Crystal & Symmetry & System & Method & Highest principal long-wave refractive index & Energy of the single oscillator that stands for its dispersion [eV] \\
\hline
orthorhombic Ba2YAlTe5 & Cmc2_1 & - & r²SCAN with the gap of HSE06, with independent particles & 2.62 & 4.7 \\
defect chalcopyrite HgIn2Te4 & - & - & r²SCAN+rVV10 with the gap of HSE06, with independent particles & 3.09 & 3.5 \\
orthorhombic Lu2W3O12 & - & - & r²SCAN with the gap of HSE06, with independent particles & 1.73 & 9.8 \\
rhombohedral Y6WO12 & R-3 & - & r²SCAN with the gap of HSE06, with independent particles & 2.02 & 9.2 \\
orthorhombic RuSi2 & Cmce & gap: G0W0 & r²SCAN with the gap of G₀W₀@r²SCAN, with independent particles & 4.21 & 3.5 \\
cubic Pb2ScTaO6 & - & - & r²SCAN with the gap of HSE06, with independent particles & 2.42 & 7.0 \\
orthorhombic Cu2ZnSiSe4 & Pmn2_1 & - & r²SCAN+rVV10 with the gap of HSE06, with independent particles & 2.74 & 5.1 \\
tetragonal Tl2CdSnTe4 & I-42m & - & r²SCAN with the gap of HSE06, with independent particles & 3.39 & 3.4 \\
tetragonal TaNbO4 & I4_1 & - & r²SCAN with the gap of HSE06, with independent particles & 3.19 & 3.4 \\
NaInTe2 & I4/mcm & - & r²SCAN+rVV10 with the gap of HSE06, with independent particles & 3.07 & 4.0 \\
cubic Sr2YTaO6 & Fm-3m & - & r²SCAN with the gap of HSE06, with independent particles & 1.95 & 9.6 \\
monoclinic Ga2AlTe3 & C2/m & - & r²SCAN with the gap of HSE06, with independent particles & 2.76 & 4.8 \\
trigonal Ca3Al3SbSi2O14 & P321 & - & r²SCAN with the gap of HSE06, with independent particles & 1.69 & 12.7 \\
Lu2Si2O7 & C2/m & - & r²SCAN with the gap of HSE06, with independent particles & 1.75 & 12.6 \\
SrGa2Ge2O8 & P21/c & - & r²SCAN with the gap of HSE06, with independent particles & 1.67 & 11.3 \\
rhombohedral Zn3Al2S6 & R3 & - & r²SCAN+rVV10 with the gap of HSE06, with independent particles & 2.24 & 7.4 \\